DFT results

With HSE06 hybrid DFT, we obtain for InBiSe2 [R3m] (R3m order with 55% unlike pairs) (remark: doubtful: it includes the strain energy of another functional's geometry) a relative energy vs. the R3m ordering with 40% heteroatomic pairs of 29.87 meV atom⁻¹.
With rVV10, we obtain for ZrTeFI [Pm] a relative energy vs. the R3m ordering with 40% heteroatomic pairs of 12.95 meV atom⁻¹.